First-principles data

Within transition-state theory on HSE06-D3(BJ)//r2SCAN+rVV10, the reaction O-H* + Mo(NMe2)4 → O-Mo(NMe2)3* + HNMe2 (Mo(NMe2)4 = tetrakis(dimethylamido)molybdenum) at a full inhibitor layer of bis(dimethylamino)dimethylsilane (bound by SiMe2(NMe2)2 + H* → SiC4H12N* + C2H7N; 1.8 per nm²), less one molecule per cell, on a-Al₂O₃ with a surface OH coverage of 7.2 per nm² (in-plane cell area 1.11 nm², pressure of the gas 10 Pa) (remark: not checked against measurements; an unconfirmed saddle; its electronic state is in doubt; one patch of a glass that a learned potential made; the slab has a lower form; with estimated vibrations) is found to have a log10 of the net rate per site in s⁻¹ at 150 °C, ignoring competing reactions of 3.1, a log10 of the net rate per site in s⁻¹ at 250 °C, ignoring competing reactions of 1.3 and a log10 of the net rate per site in s⁻¹ at 350 °C, ignoring competing reactions of 0.2. Within HSE06, polar orthorhombic (Pca21) Hf0.5Zr0.5O2 with Er on 12.5% of the cation sites and compensating vacancies on 3.12% of the O sites (stress-free, one quasi-random Hf14Zr14Er4O62 cell) (remark: not checked against measurements) is found to have a lattice parameter a of 5.262 Å, a cell length b of 5.083 Å and a unit-cell edge c of 5.130 Å. Within harmonic transition-state theory on rev-vdW-DF2, the reaction TiCpCl* → TiCl* + (Cp)* on Si-terminated C54-TiSi2(111) (remark: this method missed its lab check on barriers; the surface itself rearranges; the saddle is mainly another motion than the bond's breaking) is found to have a log10 of the reverse rate constant in s⁻¹ at 300 °C, per site at unit coverages of 8.2. Within r2SCAN, the O interstitial in nickel monoaluminide (NiAl) (space group Pm3̄m, No. 221) (in equilibrium with O₂ at 1 bar, compound phases excluded) (remark: not checked against measurements; beyond the dilute limit, so only a formal value) is found to have a log10 of the oxygen solubility (atoms per host atom) at 100 °C of 3.7, a log10 of the oxygen solubility (atoms per host atom) at 400 °C of 0.7 and a log10 of the oxygen solubility (atoms per host atom) at 800 °C of -0.7. Within rev-vdW-DF2, an ordered monolayer of the amine C18H39N (R-NH2 → RNH2*, R = octadecyl) on bare Co(0001) (remark: not checked against measurements; a small difference, which magnifies errors) is found to have a ΔE_rxn per additional molecule for a coverage change from 3.81 to 4.76 nm⁻² (exothermic if negative) of -2.2 eV and a ΔE_rxn per additional molecule for a coverage change from 4.76 to 5.44 nm⁻² (exothermic if negative) of -1.7 eV. Within PBE0-D3(BJ)//ωB97X-D3(BJ), InCl(OH)⁻ formation by electron attachment to gas-phase InCl₂(OH) with loss of a neutral chlorine atom (remark: not checked against measurements) is found to have a thermochemical onset at 0 K of 0.81 eV. Within harmonic transition-state theory on RPBE//rev-vdW-DF2, the reaction CH3CH(CH3)O* + N2H4* → CH3CH(CH3)OH* + NH2NH* on N/Ti-terminated TiN(100) is found to have a log10 of the reverse rate constant in s⁻¹ at 300 °C, per site at unit coverages of 12.2. Within ωB97M-V/SMD//B3LYP-D4, attack of OH⁻ in water that cleaves the Si–N bond at the SiF-NH corner of a Si₄(NH)₆ cage (a model of silicon nitride with the other corners H-capped) (3 extra explicit H2O, [etchant] = 1 M, associative pathway) (remark: this method missed its lab check) is found to have an electronic energy of the product complex relative to the isolated reactants of -178.2 kJ mol⁻¹.